Q: What does r2SCAN give for the (011) surface of BaB4S7 (Pmn21) (remark: may be polar)?
A: The surface energy is 0.52 J/m².

Task: estimate the r2SCAN result for the (11-21) surface of Tm3Pd2Hg3 (P-62m) (slab: large).
Answer: adsorption energy of O by r2SCAN -2.34 eV

Q: What does r²SCAN+rVV10 give for ScRh3 (Pm-3m)?
A: The shear modulus is 96 GPa and the Young's modulus is 249 GPa.

Q: What does r2SCAN give for Sc₄TiN₅ (I4/m, no. 87)?
A: The volume is 10.9 Å³ per atom.

Q: What does r2SCAN give for Sc₈Sb₄S₃ (C2/m, no. 12)?
A: The density is 4.54 g/cm³, the energy above competing phases is 193 meV/atom, the cohesive energy is 4.70 eV/atom and the states at Fermi level is 0.58 per eV per atom.

Q: What does r2SCAN give for PdAu (R-3m) (remark: on (01−12))?
A: The potential of zero charge in r2SCAN is 0.68 V and the double layer's capacitance in r2SCAN is 13.8 μF/cm².

Task: estimate the r2SCAN result for Dy₄Sb₃Se (Cmmm, no. 65).
Answer: shear modulus 44 GPa and Young's modulus 110 GPa

Q: What does r²SCAN+rVV10 give for the (001) face of Ca₃EuO₄ (P4/mmm, no. 123)?
A: The surface energy is 0.76 J/m².

Task: estimate the r2SCAN result for normal spinel MgIn₂S₄.
Answer: electronic permittivity by r2SCAN 5.61

Q: What does the study of adsorption in BEEF-vdW (on RPBE's structures) give for the (001) face of Fe₄Ni (Fmmm, no. 69)?
A: The spread of the adsorption energy of O over BEEF-vdW's ensemble is 0.20 eV.

Q: What does r²SCAN+rVV10 give for the (100) face of NaAlTe₂ (I4/mcm, no. 140)?
A: The surface energy is 0.26 J/m².

Q: What does the study of adsorption in BEEF-vdW (on RPBE's structures) give for the (213̄1) face of W₆Mo (R3̄, no. 148)?
A: The spread of the adsorption energy of CO over BEEF-vdW's ensemble is 0.13 eV.

Q: What does r²SCAN+rVV10, against HSE06's band edges give for vanadium replacing titanium in TiNF (Pmmn, no. 59)?
A: The defect's donor level, below the conduction-band bottom is 0.87 eV and the defect's deepest level, from the nearer band edge is 0.83 eV.

Task: estimate the r2SCAN result for Cu₂CdSiTe₂S₂ (C2, no. 5).
Answer: shear modulus 27 GPa and Young's modulus 70 GPa

Task: estimate the r2SCAN result for the (111) surface of Ta3MnPt12 (Im-3m).
Answer: surface energy 1.72 J/m²

Task: estimate the r2SCAN result for the (213̄1) face of La₃Pt₂ (R3̄, no. 148).
Answer: work function 2.88 eV